Compound	Space group	System	Theory	Remark	Result
1L WSe2 covered by amorphous HfO2	-	Hf atom (bonded to 6 O at 2.01 to 2.18 Å; 2.2 Å from the defect's centre; 6.0 Å into the amorphous HfO2 from the interface) at an O vacancy (charge +2; 6.4 Å into the amorphous HfO2 from the interface) in a stack	r2SCAN ΔSCF on HSE06+D3(BJ) geometries	atoms' shifts narrowly missed their lab check; one small model of the interface; includes a wider rearrangement of the stack; an unsure alignment; atoms move off their sites; the defect has rebonded away from its first site; the frozen core made Hf's shifts 21% too large in test molecules	hafnium 4f binding energy minus its average over the interior of the amorphous HfO2 lacking the defect 0.18 eV
amorphous HfO2/amorphous InGa3Zn2O8 heterostructure	-	Hf atom (bonded to 5 O at 2.04 to 2.40 Å and 1 N at 2.04 Å; bonded to the added N; 2.4 Å into the amorphous HfO2 from the interface) at an O vacancy with added N (charge -1; 1.0 Å into the amorphous HfO2 from the interface) in a stack	HSE06 ΔSCF	atoms' shifts narrowly missed their lab check; one small model of the interface; the frozen core made Hf's shifts 21% too large in test molecules	Hf 4f BE shift vs. the same atom without the defect -0.80 eV
layer of (001)-oriented m-HfO2 with an amorphous SiO2 underlayer	-	Hf atom (bonded to 6 O at 2.04 to 2.17 Å; 2.1 Å from the defect's centre; 1.6 Å into the monoclinic HfO2 from the interface) at an O vacancy (charge +2; 3.4 Å into the monoclinic HfO2 from the interface) in a stack	HSE06 ΔSCF	atoms' shifts narrowly missed their lab check; one small model of the interface; atoms move off their sites; the defect has rebonded away from its first site; the frozen core made Hf's shifts 21% too large in test molecules	Hf 4f BE shift vs. the same atom without the defect 1.18 eV
HfO4Zr	Pc, no. 7	aluminum-for-zirconium substitution adjacent to a lanthanum-for-hafnium substitution (AlZr–LaHf), polar orthorhombic phase, Hf and Zr in alternate (001) planes, charge -2, atom: Hf with 7 O at 1.99 to 2.31 Å, 3.8 Å from the defect	r2SCAN ΔSCF	such values missed their lab check, which had only other elements; the frozen core may make Hf's shifts 10 to 20% too large	Hf 4f core-level shift (CLS) referenced to the ideal bulk crystal -0.55 eV; initial-state contribution to the Hf 4f core-level shift relative to the perfect crystal -0.54 eV; final-state relaxation contribution to the Hf 4f BE shift from the perfect-lattice value -0.01 eV
monoclinic HfO2(010) between W(110) electrodes with 5.6 more O per nm²	-	Hf atom (bonded to 6 O at 2.01 to 2.74 Å and 1 W at 3.22 Å; 2.0 Å from the defect's centre; 2.6 Å into the monoclinic HfO2(010) from the electrode's outer plane) at an O vacancy (1.9 Å into the monoclinic HfO2(010) from the electrode's outer plane) in a stack	PBEsol ΔSCF on r2SCAN geometries	atoms' shifts narrowly missed their lab check; one small model of the interface; a final state screened by an electron from the metal, up to 1 eV under the poorly screened one; the frozen core made Hf's shifts 21% too large in test molecules	Hf 4f BE shift vs. the same atom without the defect -0.02 eV; Hf 4f initial-state shift referenced to the same atom without the defect 0.29 eV; core-hole screening contribution to the Hf 4f shift with respect to the same atom in the absence of the defect -0.31 eV
orthorhombic Hf0.5Zr0.5O2(100) on amorphous SiO2	-	Hf atom (bonded to 6 O at 1.96 to 2.81 Å and 1 H at 1.99 Å; bonded to the added H; 1.2 Å into the orthorhombic Hf0.5Zr0.5O2 from the interface) at an O vacancy with added 2 H (charge +2; 0.7 Å into the amorphous SiO2 from the interface) in a stack	r2SCAN ΔSCF on HSE06 geometries	atoms' shifts narrowly missed their lab check; one small model of the interface; the alloy is an ordered stand-in; includes a wider rearrangement of the stack; the frozen core made Hf's shifts 21% too large in test molecules	Hf 4f BE shift vs. the same atom without the defect 0.24 eV
Si(110)/SiO2/HfO2 stack	-	Hf atom (bonded to 6 O at 1.97 to 2.34 Å and 1 H at 2.03 Å; bonded to the added H; 1.2 Å into the amorphous HfO2 from the SiO2/HfO2 interface nearest the channel's lower face) at interstitial H (charge -1; 0.6 Å into the amorphous SiO2 from the SiO2/HfO2 interface nearest the channel's lower face) in a stack	PBEsol ΔSCF on HSE06 geometries	atoms' shifts narrowly missed their lab check; one small model of the interface; without the defect, a final state kept from drawing electrons into an empty level; a final state kept from drawing electrons into an empty level; the frozen core made Hf's shifts 21% too large in test molecules	Hf 4f BE shift vs. the same atom without the defect -0.58 eV; Hf 4f initial-state shift referenced to the same atom without the defect -0.43 eV; core-hole screening contribution to the Hf 4f shift with respect to the same atom in the absence of the defect -0.15 eV
Si(001)/SiO2/Hf0.5Zr0.5O2 stack	-	Hf atom (bonded to 6 O at 1.97 to 2.41 Å; 4.3 Å from the defect's centre; 0.7 Å into the amorphous SiO2 from the SiO2/Hf0.5Zr0.5O2 interface nearest the channel's lower face) at interstitial H (charge +1; 2.8 Å into the amorphous SiO2 from the SiO2/Hf0.5Zr0.5O2 interface nearest the channel's lower face) in a stack	r2SCAN ΔSCF on HSE06 geometries	atoms' shifts narrowly missed their lab check; one small model of the interface; a final state kept from drawing electrons into an empty level; the frozen core made Hf's shifts 21% too large in test molecules; includes this model's interface dipole	hafnium 4f binding energy minus its average over the interior of the amorphous Hf0.5Zr0.5O2 lacking the defect 0.93 eV
TiN(111)/o-Hf0.5Zr0.5O2/TiN(111) capacitor	-	Hf atom (bonded to 5 O at 2.05 to 2.42 Å and 1 Ti at 3.03 Å; 3.8 Å from the defect's centre; 2.7 Å into the orthorhombic Hf0.5Zr0.5O2 from the electrode's outer plane that the polarization points away from) at F on O's site (1.4 Å outside the electrode's outer plane that the polarization points away from) in a stack	r2SCAN ΔSCF	atoms' shifts narrowly missed their lab check; one small model of the interface; atoms move off their sites; the stack's own moments are left out; without the defect, a final state screened by an electron from the metal, up to 1 eV under the poorly screened one; a final state screened by an electron from the metal, up to 1 eV under the poorly screened one; the frozen core made Hf's shifts 21% too large in test molecules	Hf 4f BE shift vs. the same atom without the defect -0.26 eV